First-principles data

Formula & Space group & System & Method & Result \\
\hline
tetragonal ordered In0.5Ga0.5N & P-4m2 & (001) plane strained biaxially by +0.5% & DFT-LDA & strain energy 0.400 meV atom⁻¹; mean in-plane stress (negative in compression) 0.970 GPa \\
tetragonal ordered Cd0.5Hg0.5Se & P-4m2 & (001) plane strained biaxially by +1% & GGA-PBEsol & calculated band gap 0.00 eV \\
orthorhombic Rb2Pd3Se4 & Fddd & +2% uniaxial strain parallel to [010] & PET-MAD-S 1.6 (machine-learned potential) & average volume per atom 27.4 Å³ per atom \\
monoclinic BAlAsSb & Pm & - & SevenNet-0 (machine-learned potential) & Hill-averaged shear modulus GH 27.31 GPa; VRH Young's modulus 72.34 GPa \\
orthorhombic ordered HgS0.8Se0.2 & Immm & - & GGA-PBE & average volume per atom 22.2 Å³ per atom \\
monoclinic ordered In0.5Ga1.5O3 & Cm & - & PET-OMat-S (machine-learned potential) & average volume per atom 11.9 Å³ per atom \\
Fe4O3F5 & Amm2 & -2.25% uniaxial strain along [010], other dimensions held & GGA-PBE & net magnetic moment μ 0.04 μB/atom \\
tetragonal InLiZnS2 & I-4m2 & - & WC & formation energy from the elements -0.72 eV per atom \\
orthorhombic Ba2Mn2Sb3Bi & Immm & - & GGA-PBE & maximum local spin moment 3.792 μB \\
monoclinic Be5ZnO6 & Cm & - & SevenNet-0+D3(BJ) (machine-learned potential) & bulk modulus B0 196 GPa \\
tetragonal ordered AlAs0.5Sb0.5 & P-4m2 & - & GGA-PBE & hole eff. mass (directional harmonic avg.) 0.193 m_0 \\
Ag3Cu3Sn2 & R-3m & - & DFT-LDA & N(E) within ~0.2 eV of EF 0.246 states/eV per atom \\